DFT results

At the LDA level, polar orthorhombic (Pca21) ZrO2 ((111) film at -3% biaxial strain, uniform polarization reversal with oxygen crossing the cation planes, through Pbcm) (remark: not checked against measurements) shows a switching barrier of 100.8 meV per formula unit and a spontaneous polarization (half the charge switched along c) of 63.2 μC/cm².

At the LDA level, wurtzite ZnO with Sr on 8.33% of the cation sites (stress-free, one quasi-random Zn44Sr4O48 cell, uniform polarization reversal through the layered hexagonal structure) (remark: not checked against measurements) shows a switching barrier of 128.7 meV per formula unit, an energy of the reversed state relative to the start, with the dopants left in place of 0.4 meV per formula unit and a spontaneous polarization (half the charge switched along c) of 82.9 μC/cm².

At the HSE06 on r2SCAN+rVV10 geometries level, wurtzite GaN doped with 16.7% Sc on the cation sites ((0001) thin film, -1% epitaxial strain, one Ga<sub>40</sub>Sc<sub>8</sub>N<sub>48</sub> SQS supercell, lowest unconstrained path found for ferroelectric switching of 48 f.u.) (remark: not checked against measurements) shows a switching barrier of 101.0 meV per formula unit.

According to HSE06 on r2SCAN+rVV10 geometries, barium-doped ZrO<sub>2</sub> in the polar Pca2_1 phase, Ba on 3.12% of cation sites with compensating V_O on 1.56% of O sites ((111) thin film, in-plane biaxial strain -2%, one Zr<sub>31</sub>BaO<sub>63</sub> quasirandom supercell, homogeneous ferroelectric switching along the Pbcm path in which O²⁻ penetrates the cation planes) (remark: not checked against measurements) has a switching barrier of 137.2 meV per formula unit.

At the LDA level, wurtzite AlN with In on 8.33% of the cation sites ((0001) film at +3% biaxial strain, one quasi-random Al44In4N48 cell, lowest unconstrained path found for polarization reversal in 48 formula units) (remark: not checked against measurements) shows a switching barrier of 78.7 meV per formula unit.

At the HSE06 on r2SCAN+rVV10 geometries level, wurtzite AlN co-doped with Be on 8.33% of cation sites and O on 8.33% of anion sites (zero stress, single Al<sub>44</sub>Be<sub>4</sub>N<sub>44</sub>O<sub>4</sub> SQS, lowest-energy unconstrained switching path found, 48 f.u. reversed) (remark: not checked against measurements) shows a switching barrier of 79.7 meV per formula unit.

According to HSE06 on r2SCAN+rVV10 geometries, wurtzite AlN doped with 50% Sc on the cation sites (ε = +1% (biaxial), (0001) film, Al<sub>24</sub>Sc<sub>24</sub>N<sub>48</sub> SQS supercell, collective wurtzite-to-wurtzite inversion via the layered-hexagonal geometry) (remark: not checked against measurements) has a switching barrier of 40.9 meV per formula unit.

According to r²SCAN, wurtzite AlN with B on 8.33% of the cation sites (stress-free, one quasi-random Al44B4N48 cell, lowest unconstrained path found for polarization reversal in 48 formula units) (remark: not checked against measurements) has a switching barrier of 81.2 meV per formula unit.

At the r2SCAN+rVV10 level, magnesium-doped ZrO<sub>2</sub> in the polar Pca2_1 phase, Mg on 3.12% of cation sites with compensating V_O on 1.56% of O sites ((111) thin film, -2% epitaxial strain, one Zr<sub>31</sub>MgO<sub>63</sub> SQS supercell, lowest unconstrained path found for ferroelectric switching of 32 f.u.) (remark: not checked against measurements; its saddle is one of uniform reversal) shows a switching barrier of 19.6 meV per formula unit.

At the r2SCAN+rVV10 level, bismuth-doped Hf<sub>0.5</sub>Zr<sub>0.5</sub>O<sub>2</sub> in the polar Pca2_1 phase, Bi on 12.5% of cation sites with compensating V_O on 3.12% of O sites (zero stress, single Hf<sub>14</sub>Zr<sub>14</sub>Bi<sub>4</sub>O<sub>62</sub> SQS, homogeneous polarization switching via Pbcm, O ions crossing the cation planes) (remark: not checked against measurements) shows a switching barrier of 160.3 meV per formula unit, an energy of the reversed state relative to the start, with the dopants left in place of 32.3 meV per formula unit and a spontaneous polarization (half the charge switched along c) of 70.6 μC/cm².

At the r2SCAN+rVV10 level, wurtzite-type AlN with calcium substituted on 4.17% and zirconium on 4.17% of the cation sites (fully relaxed, one Al<sub>44</sub>Ca<sub>2</sub>Zr<sub>2</sub>N<sub>48</sub> SQS, uniform switching through the layered hexagonal (P6_3/mmc) structure) (remark: not checked against measurements) shows a switching barrier of 203.4 meV per formula unit, an energy of the reversed state relative to the start, with the dopants left in place of 6.7 meV per formula unit and a spontaneous polarization (half the charge switched along c) of 128.2 μC/cm².

According to LDA, Pca2₁ ZrO<sub>2</sub> with 6.25% Ge on the cation sites ((111) thin film, in-plane biaxial strain -2%, one Zr<sub>30</sub>Ge<sub>2</sub>O<sub>64</sub> quasirandom supercell, homogeneous ferroelectric switching along the Pbcm path in which O²⁻ penetrates the cation planes) (remark: not checked against measurements) has a switching barrier of 108.6 meV per formula unit, an energy of the reversed state relative to the start, with the dopants left in place of -12.5 meV per formula unit and a spontaneous polarization (half the charge switched along c) of 72.9 μC/cm².

According to r²SCAN, gadolinium-doped Hf<sub>0.5</sub>Zr<sub>0.5</sub>O<sub>2</sub> in the polar Pca2_1 phase, Gd on 6.25% of cation sites with compensating V_O on 1.56% of O sites ((111) thin film, in-plane biaxial strain -3%, one Hf<sub>15</sub>Zr<sub>15</sub>Gd<sub>2</sub>O<sub>63</sub> quasirandom supercell, homogeneous ferroelectric switching along the Pbcm path in which O²⁻ penetrates the cation planes) (remark: not checked against measurements) has a switching barrier of 122.8 meV per formula unit, an energy of the reversed state relative to the start, with the dopants left in place of 12.0 meV per formula unit and a spontaneous polarization (half the charge switched along c) of 63.8 μC/cm².

According to HSE06 on r2SCAN+rVV10 geometries, wurtzite GaN doped with 8.33% Sc on the cation sites (zero stress, single Ga<sub>44</sub>Sc<sub>4</sub>N<sub>48</sub> SQS, lowest-energy unconstrained switching path found, 48 f.u. reversed) (remark: not checked against measurements) has a switching barrier of 99.6 meV per formula unit.

At the GGA-PBEsol level, Pca2₁ Hf<sub>0.5</sub>Zr<sub>0.5</sub>O<sub>2</sub> with 6.25% C on the cation sites (zero stress, single Hf<sub>15</sub>Zr<sub>15</sub>C<sub>2</sub>O<sub>64</sub> SQS, lowest-energy unconstrained switching path found, 32 f.u. reversed) (remark: not checked against measurements) shows a switching barrier of 39.0 meV per formula unit.

According to HSE06 on r2SCAN+rVV10 geometries, Gd- and Ta-codoped o-ZrO<sub>2</sub> (Pca2₁), Gd at 6.25% and Ta at 6.25% of the cation sublattice (zero external stress, single Zr<sub>28</sub>Gd<sub>2</sub>Ta<sub>2</sub>O<sub>64</sub> SQS cell, concerted ferroelectric switching via tetragonal geometry) (remark: not checked against measurements; probably an upper bound) has a switching barrier of 34.0 meV per formula unit.

At the r²SCAN level, wurtzite AlN doped with 16.7% Lu on the cation sites (ε = +2% (biaxial), (0001) film, Al<sub>40</sub>Lu<sub>8</sub>N<sub>48</sub> SQS supercell, collective wurtzite-to-wurtzite inversion via the layered-hexagonal geometry) (remark: not checked against measurements) shows a switching barrier of 257.9 meV per formula unit, an energy of the reversed state relative to the start, with the dopants left in place of 1.8 meV per formula unit and a spontaneous polarization (half the charge switched along c) of 111.2 μC/cm².

At the LDA level, wurtzite AlN doped with 8.33% Lu on the cation sites ((0001) thin film, 0% epitaxial strain, one Al<sub>44</sub>Lu<sub>4</sub>N<sub>48</sub> SQS supercell, lowest unconstrained path found for ferroelectric switching of 48 f.u.) (remark: not checked against measurements) shows a switching barrier of 79.9 meV per formula unit.

According to LDA, wurtzite GaN with Y on 33.3% of the cation sites ((0001) film at -1% biaxial strain, one quasi-random Ga32Y16N48 cell, lowest unconstrained path found for polarization reversal in 48 formula units) (remark: not checked against measurements) has a switching barrier of 52.7 meV per formula unit.

At the r²SCAN level, polar orthorhombic (Pca21) ZrO2 with Y on 6.25% of the cation sites and compensating vacancies on 1.56% of the O sites, with the dopants filling adjacent cation planes in turn, normal to the polar phase's b axis (stress-free, Zr30Y2O63 cell, uniform polarization reversal with oxygen crossing the cation planes, through Pbcm) (remark: not checked against measurements) shows a switching barrier of 144.7 meV per formula unit, an energy of the reversed state relative to the start, with the dopants left in place of -0.1 meV per formula unit and a spontaneous polarization (half the charge switched along c) of 67.9 μC/cm².

At the HSE06 on r2SCAN+rVV10 geometries level, polar orthorhombic (Pca21) HfO2 with Al on 3.12% of the cation sites and Ta on 3.12% of the cation sites (stress-free, one quasi-random Hf30AlTaO64 cell, uniform polarization reversal through the tetragonal structure) (remark: not checked against measurements; the tetragonal structure is distorted) shows a switching barrier of 59.4 meV per formula unit.

At the r2SCAN+rVV10 level, calcium-doped ZrO<sub>2</sub> in the polar Pca2_1 phase, Ca on 3.12% of cation sites with compensating V_O on 1.56% of O sites (+3% biaxially strained (001) film, disorder represented by a single Zr<sub>31</sub>CaO<sub>63</sub> SQS, concerted polarization flip, polar and spacer layers exchanging roles) (remark: not checked against measurements; the path passes a structure below both polar states) shows a switching barrier of 7.8 meV per formula unit.

According to HSE06 on r2SCAN+rVV10 geometries, polar orthorhombic (Pca21) Hf0.5Zr0.5O2 with Te on 6.25% of the cation sites (stress-free, one quasi-random Hf15Zr15Te2O64 cell, uniform polarization reversal through the tetragonal structure) (remark: not checked against measurements) has a switching barrier of 73.8 meV per formula unit.

At the r2SCAN+rVV10 level, Pca2₁ ZrO<sub>2</sub> with 6.25% Ce on the cation sites (-1% biaxially strained (111) film, disorder represented by a single Zr<sub>30</sub>Ce<sub>2</sub>O<sub>64</sub> SQS, concerted polarization flip, polar and spacer layers exchanging roles) (remark: not checked against measurements) shows a switching barrier of 29.9 meV per formula unit, an energy of the reversed state relative to the start, with the dopants left in place of 0.0 meV per formula unit, a spontaneous polarization (half the charge switched along c) of 52.5 μC/cm² and a spontaneous polarization (normal to the film) of 31.0 μC/cm².

According to LDA, polar orthorhombic (Pca21) HfO2 with Al on 6.25% of the cation sites and compensating vacancies on 1.56% of the O sites, with the dopants filling adjacent cation planes in turn, normal to the polar phase's c axis (stress-free, Hf30Al2O63 cell, uniform polarization reversal with oxygen crossing the cation planes, through Pbcm) (remark: not checked against measurements) has a switching barrier of 135.4 meV per formula unit, an energy of the reversed state relative to the start, with the dopants left in place of -0.1 meV per formula unit and a spontaneous polarization (half the charge switched along c) of 69.0 μC/cm².

According to GGA-PBEsol, Pca2₁ ZrO<sub>2</sub> with 6.25% Ti on the cation sites ((001) thin film, in-plane biaxial strain 0%, one Zr<sub>30</sub>Ti<sub>2</sub>O<sub>64</sub> quasirandom supercell, homogeneous ferroelectric switching along the Pbcm path in which O²⁻ penetrates the cation planes) (remark: not checked against measurements) has a switching barrier of 124.8 meV per formula unit, an energy of the reversed state relative to the start, with the dopants left in place of 0.2 meV per formula unit and a spontaneous polarization (half the charge switched along c) of 67.9 μC/cm².

According to HSE06 on r2SCAN+rVV10 geometries, vacancy-compensated Mg-doped wurtzite Al<sub>0.75</sub>Sc<sub>0.25</sub>N (Mg on 12.5% of cation sites, vacancies on 4.17% of N sites) (fully relaxed, one Al<sub>30</sub>Sc<sub>12</sub>Mg<sub>6</sub>N<sub>46</sub> SQS, uniform switching through the layered hexagonal (P6_3/mmc) structure) (remark: not checked against measurements) has a switching barrier of 63.9 meV per formula unit.

At the GGA-PBEsol level, wurtzite Ga0.75Sc0.25N with Gd on 4.17% of the cation sites (stress-free, one quasi-random Ga34Sc12Gd2N48 cell, uniform polarization reversal through the layered hexagonal structure) (remark: not checked against measurements) shows a switching barrier of 227.1 meV per formula unit and an energy of the reversed state relative to the start, with the dopants left in place of 4.0 meV per formula unit.

According to HSE06 on r2SCAN+rVV10 geometries, polar orthorhombic (Pca21) HfO2 with Al on 12.5% of the cation sites and compensating vacancies on 3.12% of the O sites, with the dopants filling adjacent cation planes in turn, normal to the polar phase's c axis (stress-free, Hf28Al4O62 cell, uniform polarization reversal with oxygen crossing the cation planes, through Pbcm) (remark: not checked against measurements) has a switching barrier of 145.3 meV per formula unit.

According to GGA-PBEsol, zinc-doped Hf<sub>0.5</sub>Zr<sub>0.5</sub>O<sub>2</sub> in the polar Pca2_1 phase, Zn on 6.25% of cation sites with compensating V_O on 3.12% of O sites (zero stress, single Hf<sub>15</sub>Zr<sub>15</sub>Zn<sub>2</sub>O<sub>62</sub> SQS, lowest-energy unconstrained switching path found, 32 f.u. reversed) (remark: not checked against measurements) has a switching barrier of 23.8 meV per formula unit.

At the HSE06 on r2SCAN+rVV10 geometries level, strontium-doped ZrO<sub>2</sub> in the polar Pca2_1 phase, Sr on 3.12% of cation sites with compensating V_O on 1.56% of O sites ((111) thin film, in-plane biaxial strain +2%, one Zr<sub>31</sub>SrO<sub>63</sub> quasirandom supercell, homogeneous ferroelectric switching along the Pbcm path in which O²⁻ penetrates the cation planes) (remark: not checked against measurements) shows a switching barrier of 166.3 meV per formula unit.

According to LDA, the polar Pca2₁ phase of ZrO<sub>2</sub> with 12.5 cat.% Al and F on 6.25% of anion sites (zero external stress, single Zr<sub>28</sub>Al<sub>4</sub>O<sub>60</sub>F<sub>4</sub> SQS cell, concerted ferroelectric switching via tetragonal geometry) (remark: not checked against measurements; the polar phase is strongly distorted; a more distorted form of the stress-free polar phase is lower) has a switching barrier of 31.1 meV per formula unit, an energy of the reversed state relative to the start, with the dopants left in place of 27.8 meV per formula unit and a spontaneous polarization (half the charge switched along c) of 35.7 μC/cm².